Calculated properties

Task: estimate the PBEsol result for In4PAs2Sb (space group P3m1).
Answer: compression modulus 53 GPa

Q: What does PET-MAD-S 1.6 (machine-learned potential) give for ordered Na0.75Rb0.25F (space group Cmmm)?
A: The compression modulus is 42 GPa.

Task: estimate the PBE result for ZnSe (zinc selenide) (space group P6_3mc) (on the lattice of ZnS).
Answer: compression modulus 108 GPa
As measured, unstrained ZnSe (F-43m) has a bulk modulus of 64.57 GPa.

Task: estimate the PBE result for trigonal Se (space group P3121).
Answer: compression modulus 10 GPa
In the lab, Se (P3121) shows a bulk modulus of 9.1 GPa (hexagonal, 298 K).

Task: estimate the PET-OMAD-S (machine-learned potential) result for PbGeSi4N8 (space group R3m).
Answer: compression modulus 241 GPa

Q: What does MACE-MPA-0 (machine-learned potential) give for Ti2W2CoCu3 (space group I4mm)?
A: The compression modulus is 192 GPa.

Q: What does rigid-ion Morse (force field) give for CaZnO2 (space group P-4m2)?
A: The compression modulus is 85 GPa.

Task: estimate the PET-MAD-S 1.6 (machine-learned potential) result for In4V2O7 (space group P-3m1).
Answer: compression modulus 42 GPa